First-principles data

| Compound | Space group | Case | Functional | Computed band gap [eV] |
|---|---|---|---|---|
| BaEu2Cu6Al3 | C2/m, #12 | +3.6% biaxial strain in (010), no Poisson relaxation | HSE12s | 0.00 |